{"formula": "O₁₂Pd₃Rh₄Sr", "sg": "Im-3", "xc": "r2SCAN", "field gradient Vzz (Sr) [×10²¹ V/m²]": 0.00, "field gradient Vzz (Rh) [×10²¹ V/m²]": 5.02, "field gradient's asymmetry (Rh)": 0.00, "field gradient Vzz (O) [×10²¹ V/m²]": -10.2, "field gradient's asymmetry (O)": 0.52, "quadrupole coupling size (O) [MHz]": 6.29}